First-principles data

[SevenNet-l3i5 (machine-learned potential)] Mg3HgZn2S6 (Cm, no. 8), In atom occupying a Mg lattice site (site 2 of 3), 1 out of 9: substitution energy E_sub = 1.95 eV